compound  symmetry  theory  inversion energy by PBEsol (negative if inverted) [eV]
BaAgAs  P63/mmc  PBEsol with spin-orbit coupling  -0.21